Simulation summary

Rh(111) on Ta2O5(110) (B-type pentoxide structure) by r2SCAN+rVV10 with HSE06 band edges => n-type barrier height 2.18 eV
β-Ga2O3(001)/Ti5Te4 interface by r2SCAN with HSE06 band edges (remark: this method failed its lab check) => n-type barrier height 0.06 eV, p-type barrier height 4.12 eV
GaN(000-1)/TaCr2 interface by r2SCAN with HSE06 band edges (remark: this method failed its lab check) => n-type barrier height 0.53 eV, p-type barrier height 2.62 eV
Mg in place of Ga at the interface of Al(001) on GaAs(001), ending in As, 1.56×10¹⁴ per cm² by r2SCAN meta-GGA (remark: the Fermi level reaches a band edge; an idealized interface; this method failed its lab check on Si and Ge) => electron barrier height 0.94 eV, ΦBp 0.02 eV
6H-SiC(0001)/YB2 interface by r2SCAN with HSE06 band edges (remark: this method failed its lab check) => n-type barrier height 1.18 eV, p-type barrier height 1.73 eV
Im-3m W(110) on Fd-3m Ge(110) by r2SCAN+rVV10 with HSE06 band edges (remark: this method failed a lab check: a barrier's change between two metals on one substrate) => n-type barrier height 0.48 eV, p-type barrier height 0.19 eV [experiment: W on Ge: Schottky barrier for electrons 0.48 eV (300 K, n-type, highest reported value)]
Al(001)/Ge(001) interface by HSE06 hybrid DFT (remark: an idealized interface; the same calculation in r2SCAN failed its lab check) => electron barrier height 0.41 eV, ΦBp 0.34 eV
CdZnTe2(001)/Y3Si5 interface by r2SCAN with HSE06 band edges (remark: this method failed a lab check: a barrier's change between two contacts on one III–V crystal; this method failed a lab check: a barrier's change between two nitrides or other such compounds on Si or Ge) => n-type barrier height 0.20 eV, p-type barrier height 1.27 eV
Cr3Si on Si(110), with segregated Er by r2SCAN with HSE06 band edges (remark: this method failed its lab check; 4f levels left out) => n-type barrier height 0.23 eV, p-type barrier height 0.89 eV
β-Ga2O3(100)/Ti3Ga interface by r2SCAN with HSE06 band edges (remark: this method failed its lab check) => n-type barrier height 0.05 eV, p-type barrier height 4.13 eV
CrB on Ge(110) by r2SCAN with HSE06 band edges (remark: this method failed its lab check) => n-type barrier height 0.35 eV, p-type barrier height 0.30 eV
MoSe2 monolayer contacted by Cu3Au(111) by r2SCAN+rVV10 with HSE06 band edges (remark: this method failed a lab check: a barrier's change between two contacts, against spectra) => n-type barrier height 0.614 eV, p-type barrier height 1.191 eV
CdSe(10-10)/La2Ni3 interface by r2SCAN with HSE06 band edges (remark: this method failed its lab check) => n-type barrier height -0.38 eV, p-type barrier height 1.79 eV
Fm-3m LaH2(111) on Pna21 BeSiN2(010) by r2SCAN+rVV10 with HSE06 band edges (remark: this method failed a lab check: a barrier's change between two metals on one substrate) => n-type barrier height 3.00 eV, p-type barrier height 3.50 eV
cubic HfRu(110)/orthorhombic Ca2Sn(100) stack by r2SCAN+rVV10 with HSE06 band edges (remark: this method failed a lab check: a barrier's change between two metals on one substrate) => n-type barrier height 0.26 eV, p-type barrier height 0.12 eV
Hf5Si3 on SiGe(110) by r2SCAN with HSE06 band edges => n-type barrier height 0.41 eV, p-type barrier height 0.62 eV
Si(100)/ErSi interface, with segregated In by r2SCAN with HSE06 band edges (remark: this method failed its lab check; 4f levels left out) => n-type barrier height 0.54 eV, p-type barrier height 0.58 eV
β-Ga2O3(010)/HfC interface by r2SCAN with HSE06 band edges (remark: this method failed its lab check) => n-type barrier height 0.08 eV, p-type barrier height 4.11 eV
fcc Pt(111)/wurtzite-derived Mg2PN3(100) stack by r2SCAN+rVV10 with HSE06 band edges (remark: this method failed a lab check: a barrier's change between two metals on one substrate) => n-type barrier height 3.38 eV, p-type barrier height 1.77 eV
Re(0001) bonded to Ta2O5(100) by r2SCAN+rVV10 with HSE06 band edges => n-type barrier height 1.18 eV
phosphorene monolayer contacted by Y(0001) by r2SCAN+rVV10 with HSE06 band edges (remark: the sheet didn't stay whole; this method failed a lab check: a barrier's change between two contacts, against spectra) => n-type barrier height 0.744 eV, p-type barrier height 0.773 eV
Sn(100) on Ga2O3(0001) (corundum structure) by r2SCAN+rVV10 with HSE06 band edges => n-type barrier height 1.12 eV
trigonal PtSe2(0001)/cubic BAs(110) stack by r2SCAN+rVV10 with HSE06 band edges (remark: this method failed a lab check: a barrier's change between two metals on one substrate) => n-type barrier height 1.33 eV, p-type barrier height 0.42 eV
δ-NbN(100)/cubic YN(100) stack by r2SCAN+rVV10 with HSE06 band edges (remark: this method failed a lab check: a barrier's change between two metals on one substrate) => n-type barrier height -0.24 eV, p-type barrier height 1.31 eV
TaN(10-10) (P-6m2)/tetragonal Sr2TiO4(001) stack by r2SCAN+rVV10 with HSE06 band edges (remark: this method failed a lab check: a barrier's change between two metals on one substrate) => n-type barrier height 2.83 eV, p-type barrier height 0.71 eV
W2B on AlN(0001) by r2SCAN with HSE06 band edges (remark: this method failed its lab check) => n-type barrier height 2.31 eV, p-type barrier height 3.30 eV
tetragonal NbPd3(001)/orthorhombic PdS2(001) stack by r2SCAN+rVV10 with HSE06 band edges (remark: this method failed a lab check: a barrier's change between two metals on one substrate) => n-type barrier height 0.26 eV, p-type barrier height 0.64 eV
hexagonal TaB2(0001)/trigonal La2O2Se(0001) stack by r2SCAN+rVV10 with HSE06 band edges (remark: this method failed a lab check: a barrier's change between two metals on one substrate) => n-type barrier height 1.02 eV, p-type barrier height 2.24 eV
InGaAs2(110)/ScSi interface by r2SCAN with HSE06 band edges (remark: this method failed a lab check: a barrier's change between two contacts on one III–V crystal; this method failed a lab check: a barrier's change between two nitrides or other such compounds on Si or Ge) => n-type barrier height -0.16 eV, p-type barrier height 0.68 eV
MoSe2 monolayer–amorphous Zn0.8La0.2O1.1 interface by r2SCAN with hybrid band edges (remark: a learned potential made the glass; this method failed its lab check) => electron injection barrier 1.01 eV, hole injection barrier 0.829 eV
Si(100)/Rh2Si interface by r2SCAN with HSE06 band edges (remark: this method failed its lab check) => n-type barrier height 0.62 eV, p-type barrier height 0.50 eV
CdZnTe2(110)/Tb interface by r2SCAN with HSE06 band edges (remark: this method failed a lab check: a barrier's change between two contacts on one III–V crystal; this method failed a lab check: a barrier's change between two nitrides or other such compounds on Si or Ge; 4f levels left out) => n-type barrier height 0.13 eV, p-type barrier height 1.35 eV